First-principles data

We ran r2SCAN+U shifted to the HSE06 gap on niobium vanadium oxide (NbVO4) [P2_1/c, no. 14] and found that its principal refractive index at 589 nm (axis inclined 40° to c) is 2.56, its refractive index for 589 nm light polarised parallel to the b-axis is 2.62 and its refractive index at 589 nm in a direction 40° from the a axis is 2.70.
We ran r2SCAN shifted to the HSE06 gap + SOC on bismuth tin sulfide (Bi4SnS7) [P-3m1, no. 164] and found that its n_⊥c (λ = 589 nm) is 4.78 and its c-axis refractive index at 589 nm is 4.64.
When FrNH2 [P2_1/m, no. 11] is calculated with r2SCAN shifted to the HSE06 gap, the refractive index for 589 nm light polarised parallel to the b-axis is 1.70, the principal refractive index at 589 nm (axis inclined 38° to c) is 1.74 and the refractive index at 589 nm in a direction 26° from the a axis is 1.82.
As measured, PbS (Fm-3m) has a refractive index of 4.1 (bulk) and a refractive index of 3.91 (average index). When lead sulfide (PbS) [P6_3/mmc, no. 194] is calculated with r2SCAN shifted to the HSE06 gap + SOC, the n_⊥c (λ = 589 nm) is 3.39 and the c-axis refractive index at 589 nm is 5.10.
When hexagonal Rb3Bi [P6_3/mmc, no. 194] is calculated with r2SCAN+rVV10 shifted to the HSE06 gap, the n_⊥c (λ = 589 nm) is 2.15 and the c-axis refractive index at 589 nm is 2.36.
When C9H6O2 [P-1, no. 2] is calculated with r2SCAN+rVV10 shifted to the HSE06 gap, the refractive index at 589 nm in a direction 30° from the a axis is 1.51, the principal refractive index at 589 nm (16° from b) is 1.97 and the principal refractive index at 589 nm (axis inclined 14° to c) is 2.22.
We ran r2SCAN+rVV10 shifted to the HSE06 gap on InI2Br [P1, no. 1] and found that its principal refractive index at 589 nm (axis inclined 54° to c) is 2.31, its refractive index at 589 nm in a direction 25° from the a axis is 2.37 and its principal refractive index at 589 nm (34° from b) is 2.39.
We ran r2SCAN shifted to the HSE06 gap on SnGe(PO4)2 [C2/m] and found that its refractive index at 589 nm in a direction 16° from the a axis is 1.84, its refractive index for 589 nm light polarised parallel to the b-axis is 1.85 and its principal refractive index at 589 nm (axis inclined 13° to c) is 1.89.